Relaxed structures from a DFT study of Be on Ga's site next to Ge on Ga's site in Ga2O3 (C2/m)

They can include metastable forms and reference structures, such as a clean host or a free molecule. Learned potentials proposed many of the starting structures, and made any amorphous part.

A periodic cell (BeGa66GeO102), relaxed in r2SCAN:
170
Lattice="-3.3555 -4.5596 -11.2827 -1.3864 -12.1589 5.6413 -10.8701 6.0794 -5.6413" pbc="T T T"
Ga -13.527 -1.517 -15.257
Ga -13.546 1.521 -15.26
O -13.045 -4.56 -13.471
O -13.054 -1.511 -13.485
O -13.07 1.522 -13.488
Ga -10.19 -3.018 -12.932
Ga -10.209 0.039 -12.948
O -9.197 -4.545 -12.663
O -9.207 -1.477 -12.657
Ga -13.399 -6.074 -12.302
Ga -13.388 -3.038 -12.314
Ga -13.419 0.002 -12.327
O -5.399 -4.557 -11.655
O -11.519 -6.076 -11.598
O -11.521 -3.02 -11.628
O -11.522 0.025 -11.634
O -13.562 -7.598 -10.883
O -7.455 -6.084 -10.928
O -13.565 -4.569 -10.898
O -7.456 -3.029 -10.93
O -13.573 -1.509 -10.917
Ga -11.677 -10.647 -10.261
Ga -11.695 -7.527 -10.153
Ga -5.567 -6.083 -10.246
Ga -5.574 -3.038 -10.243
Ga -11.683 -1.548 -10.223
Ga -11.685 1.49 -10.208
Ga -11.701 -4.608 -10.118
O -9.778 -7.608 -9.906
O -3.656 -6.082 -9.913
O -9.771 -4.564 -9.917
O -9.772 -1.525 -9.907
O -9.772 1.511 -9.926
Ga -8.775 -9.118 -9.632
Ga -8.793 -6.084 -9.609
Ga -8.786 -3.049 -9.616
Ga -8.784 -0.009 -9.612
O -12.025 -12.143 -9.082
O -5.904 -7.608 -9.083
O -5.923 -4.562 -9.088
O -12.033 -3.049 -9.052
O -5.924 -1.513 -9.081
O -12.032 -0.023 -9.065
O -11.995 3.051 -9.126
O -12.028 -9.108 -8.996
O -11.977 -6.088 -8.923
O -8.365 -12.128 -7.843
O -8.357 -9.102 -7.844
O -8.296 -6.097 -7.846
O -8.347 -3.072 -7.835
O -8.329 -0.017 -7.839
Ga -5.422 -10.641 -7.303
Ge -11.553 -9.014 -7.301
Ga -5.443 -7.604 -7.304
Be -11.55 -6.063 -7.313
Ga -5.485 -4.567 -7.306
Ga -11.542 -3.157 -7.28
Ga -5.441 -1.508 -7.304
Ga -11.559 -0.051 -7.289
Ga -11.571 3.027 -7.332
O -4.441 -12.166 -7.007
O -10.635 -10.522 -7.035
O -4.433 -9.118 -7.013
O -10.664 -7.528 -7.044
O -4.461 -6.074 -7.017
O -10.641 -4.727 -7.022
O -4.479 -3.05 -7.023
O -10.585 -1.583 -7.003
O -10.585 1.498 -7.029
O -10.583 4.554 -7.021
Ga -8.679 -13.668 -6.695
Ga -8.649 -10.614 -6.681
Ga -8.695 -7.581 -6.685
Ga -8.751 -4.596 -6.69
Ga -2.578 -3.039 -6.702
Ga -8.678 -1.544 -6.68
Ga -8.671 1.505 -6.679
O -12.853 -9.103 -6.086
O -12.832 -6.087 -6.076
O -6.79 -13.664 -6.012
O -6.774 -10.629 -6.007
O -6.782 -7.608 -6.002
O -6.805 -4.568 -5.992
O -6.785 -1.525 -6
O -6.774 1.512 -6.001
O -8.849 -12.131 -5.293
O -8.849 -9.115 -5.291
O -8.838 -6.101 -5.279
O -2.688 -4.537 -5.282
O -8.847 -3.052 -5.273
O -2.676 -1.545 -5.301
O -8.834 -0.002 -5.276
O -8.832 3.042 -5.278
Ga -13.036 -7.546 -4.65
Ga -6.954 -12.152 -4.598
Ga -6.942 -9.108 -4.598
Ga -6.947 -6.072 -4.599
Ga -6.952 -3.047 -4.594
Ga -6.938 -0.005 -4.588
Ga -6.939 3.033 -4.596
O -5.055 -15.2 -4.274
O -5.048 -12.152 -4.277
O -5.036 -9.109 -4.274
O -11.145 -7.606 -4.269
O -5.032 -6.072 -4.27
O -5.033 -3.034 -4.274
O -5.022 -0.004 -4.276
O -11.155 1.518 -4.263
O -11.149 -4.547 -4.239
O -11.159 -1.515 -4.242
Ga -4.07 -13.676 -3.987
Ga -4.055 -10.633 -3.984
Ga -10.17 -9.128 -3.965
Ga -4.042 -7.592 -3.975
Ga -10.174 -6.075 -3.978
Ga -4.043 -4.551 -3.982
Ga -4.022 -1.521 -3.997
Ga -10.161 0.002 -3.962
Ga -10.162 -3.03 -3.949
O -7.298 -10.631 -3.437
O -7.299 -7.594 -3.438
O -7.302 -4.561 -3.422
O -7.299 -1.522 -3.426
O -7.289 1.524 -3.431
O -3.6 -13.703 -2.223
O -3.587 -10.62 -2.22
O -9.708 -9.132 -2.197
O -3.584 -7.593 -2.202
O -9.708 -6.079 -2.195
O -3.57 -4.555 -2.21
O -9.686 -3.036 -2.174
O -3.572 -1.518 -2.216
O -3.589 1.532 -2.211
Ga -6.81 -10.649 -1.661
Ga -6.826 -7.598 -1.667
Ga -6.844 -4.553 -1.643
Ga -6.839 -1.509 -1.644
O -5.807 -12.164 -1.383
O -5.837 -9.116 -1.374
O -5.843 -6.073 -1.366
O -11.963 -4.56 -1.36
O -5.844 -3.034 -1.371
Ga -3.839 -12.158 -1.084
Ga -3.929 -3.034 -1.053
Ga -3.932 0.003 -1.058
Ga -3.923 -9.119 -1.048
Ga -10.061 -7.605 -1.048
Ga -3.925 -6.077 -1.048
Ga -10.051 -4.557 -1.025
O -2.032 -9.121 -0.357
O -8.167 -7.602 -0.362
O -2.033 -6.088 -0.352
O -2.033 -3.043 -0.375
O -8.168 -4.564 -0.31
O -4.078 -10.647 0.342
O -4.093 -7.597 0.361
O -10.218 -6.069 0.382
O -4.086 -4.563 0.354
Ga -2.169 -10.656 0.985
Ga -2.193 -4.566 1.041
Ga -2.199 -7.609 1.051
O -6.416 -9.123 1.371
O -6.427 -6.073 1.384
Ga -5.41 -10.643 1.646
Ga -5.433 -7.598 1.654
O -2.54 -12.15 2.185
O -2.553 -9.13 2.196
O -2.556 -6.08 2.211
Ga -2.087 -12.158 3.964
Ga -2.088 -9.123 3.967
